Calculations on beta-YAl3 (02-21) with GGA-PBEsol yield a surface energy of 1.4 J/m².
With an optimally tuned hybrid with spin-orbit coupling, we obtain for Ba1 In2 S2 Te2 in Cccm a calculated VBM–CBM gap of 2.9 eV.
With HSE06, we obtain for Dy3Au3Bi4 in I-43d (remark: 4f levels left out) a calculated E_g (direct) of 0.87 eV.
Calculations on scheelite-type LuVO4 (001) with RPBE yield a H adsorption energy (RPBE) of 0.30 eV.